Simulation summary

We ran r2SCAN on Ni3Zn3Ge in #166 and found that its mean Bader basin volume (Ni) is 12.3 Å³, its mean Bader basin volume (Zn) is 12.6 Å³ and its mean Bader basin volume (Ge) is 15.8 Å³. When La2Cu3Ga4Sn in #115 is calculated with r2SCAN, the mean Bader basin volume (La) is 22.4 Å³, the mean Bader basin volume (Cu) is 16.9 Å³, the mean Bader basin volume (Ga) is 18.6 Å³ and the mean Bader basin volume (Sn) is 24.4 Å³.